Computed values

Within DFT (r2SCAN), CaSr19 (No. 123) is found to have a states at the Fermi level per eV per atom of its element (Sr 4d) of 0.54 and a states at the Fermi level per eV per atom of its element (Ca 3d) of 0.34.
Within r2SCAN+U+rVV10, SnFe2CsCl8 (No. 12) is found to have a states at the Fermi level per eV per atom of its element (Fe 3d) of 3.13, a states at the Fermi level per eV per atom of its element (Sn 5s) of 0.039, a states at the Fermi level per eV per atom of its element (Sn 5p) of 0.083 and a states at the Fermi level per eV per atom of its element (Cl 3p) of 0.19.
Within DFT (r2SCAN), Ni2Mg2Y3 (No. 65) is found to have a states at the Fermi level per eV per atom of its element (Y 4d) of 0.79 and a states at the Fermi level per eV per atom of its element (Ni 3d) of 0.34.
Ru2La2Ge2B (No. 12) was studied in DFT (r2SCAN), where its states at the Fermi level per eV per atom of its element (La 5d) equals 0.65, its states at the Fermi level per eV per atom of its element (La 4f) equals 0.051, its states at the Fermi level per eV per atom of its element (Ru 4d) equals 0.46, its states at the Fermi level per eV per atom of its element (Ge 4s) equals 0.019, its states at the Fermi level per eV per atom of its element (Ge 4p) equals 0.16 and its states at the Fermi level per eV per atom of its element (B 2p) equals 0.17.
BaCu2Al5 (Immm) was studied in DFT (r2SCAN), where its states at the Fermi level per eV per atom of its element (Ba 5d) equals 0.35, its states at the Fermi level per eV per atom of its element (Cu 3d) equals 0.065 and its states at the Fermi level per eV per atom of its element (Al 3p) equals 0.22.
Within DFT (r2SCAN), SnNi2Sc6 (No. 71) is found to have a states at the Fermi level per eV per atom of its element (Sc 3d) of 0.57, a states at the Fermi level per eV per atom of its element (Ni 3d) of 0.17, a states at the Fermi level per eV per atom of its element (Sn 5s) of 0.013 and a states at the Fermi level per eV per atom of its element (Sn 5p) of 0.098.
Within DFT (r2SCAN), Co2NpGe2 (No. 139) is found to have a states at the Fermi level per eV per atom of its element (Np 6d) of 0.38, a states at the Fermi level per eV per atom of its element (Np 5f) of 0.42, a states at the Fermi level per eV per atom of its element (Co 3d) of 0.60, a states at the Fermi level per eV per atom of its element (Ge 4s) of 0.024 and a states at the Fermi level per eV per atom of its element (Ge 4p) of 0.17.
Within r2SCAN+rVV10, AuCaBaTe3 (No. 63) is found to have a states at the Fermi level per eV per atom of its element (Ba 5d) of 0.13, a states at the Fermi level per eV per atom of its element (Ca 3d) of 0.14, a states at the Fermi level per eV per atom of its element (Au 5d) of 0.43, a states at the Fermi level per eV per atom of its element (Te 5s) of 0.006 and a states at the Fermi level per eV per atom of its element (Te 5p) of 0.78.